WC run on Ni₂InSn₂, (100)-cut slab, ~9 Å thick ({100} of the parent tetragonal lattice) finished: vacuum work function = 4.28 eV
PBEsol run on ScAlN₂(101) surface [P4/nmm], 11.5 Å thin film finished: γ_surf = 3.04 J/m2